Calculated properties

1. NaInSe2 (Fd-3m): r2SCAN+rVV10 lowest optical phonon frequency 52 cm^-1, ω_max(Γ) with LO–TO splitting 221 cm^-1